Q: What does HSE06 give for the (101) surface of Y5PtAu4 (space group P4/mmm) (10.4 Å film) (remark: doubtful: it includes the strain energy of another functional's geometry)?
A: The γ_surf is 1.3 J/m2.

Q: What does r2SCAN give for a (11-20)-oriented surface of Ti4C2GeSn (space group #187) (7.8 Å film)?
A: The γ_surf is 2.2 J/m2.